Calculations on face-centered cubic protactinium (non-spin-polarized) with r²SCAN yield a calculated density of 15.28 g/cm3, an E_coh of 6.34 eV/atom and an electronic density of states at the Fermi level N(EF) of 1.514 per eV per atom. Experimentally, Pa (I4/mmm) has a cohesive energy of 563 kJ/mol (standard enthalpy of atomization). Experimentally, Pa (bct, I4/mmm) has a density of 15.4 g/cm³.

With r²SCAN, we obtain for Sr4Ru2TaWO12 (P-1) an E_form of -2.62 eV/atom.

With r²SCAN, we obtain for Rh₂W₃O₁₂ (No. 35) a cell volume per atom of 11.5 Å³ per atom.

With r²SCAN, we obtain for BaThP₂ (No. 166) a calculated density of 5.96 g/cm3 and an E_coh of 5.28 eV/atom.

With HSE06, we obtain for CaYAlGeO6 (Ibca) a theoretical energy band gap of 5.43 eV.

Calculations on trimolybdenum phosphide (Mo₃P) (No. 121) with r2SCAN+rVV10 yield a calculated density of 9.21 g/cm3, a formation energy ΔEcp relative to the most competing phases of -8 meV per atom, an E_coh of 5.76 eV/atom and an electronic density of states at the Fermi level N(EF) of 0.70 per eV per atom. Experiment gives it a density of 9.14 g/cm³ (tetragonal).

Calculations on Ba2TiNbO6 (Fm-3m) with r²SCAN yield a calculated density of 6.40 g/cm3, a formation energy ΔEcp relative to the most competing phases of -3 meV per atom, an E_coh of 6.50 eV/atom and an electronic density of states at the Fermi level N(EF) of 0.23 per eV per atom.

Calculations on BaHfSi₃O₉ (No. 188) with r²SCAN yield a self-trapping energy EST of a hole of 0.79 eV and a self-trapped hole level depth of 2.19 eV.

Calculations on ZnInSnN3 (Cc) with r2SCAN+rVV10 yield a cell volume per atom of 14.1 Å³ per atom.

With r²SCAN, we obtain for a (1 0 0)-oriented AuAlTe₂ surface (No. 122) a surface energy γ of 0.23 J/m^2.

Calculations on LiTi₃O₄ (No. 12) with r²SCAN yield a theoretical energy band gap of 0.00 eV.

Calculations on Hf3ZrNi4 (Pmm2) with r²SCAN yield a √⟨v_F²⟩ of 4.00 10⁵ m/s, a plasma frequency for light polarized along a of 4.13 eV, a plasma frequency along the b axis of 3.37 eV and an ωp (E ∥ c) of 3.40 eV.

Calculations on Ca₃PbSn₄O₁₂ (No. 6) with r²SCAN yield a shear modulus G of 85 GPa and a Young's modulus of 217 GPa.

With r²SCAN, we obtain for ScReIr₆ (No. 225) a calculated density of 19.77 g/cm3, a formation energy ΔEcp relative to the most competing phases of -37 meV per atom, an E_coh of 7.27 eV/atom and an electronic density of states at the Fermi level N(EF) of 0.64 per eV per atom.

Calculations on Sc₄HfSiO₄(AsO₄)₄ (No. 74) with G0W0 with spin-orbit coupling yield a theoretical energy band gap of 6.35 eV.

Calculations on a (101̄1)-oriented AlTa₃N₄ surface (No. 194) with r²SCAN yield a surface energy γ of 2.90 J/m^2.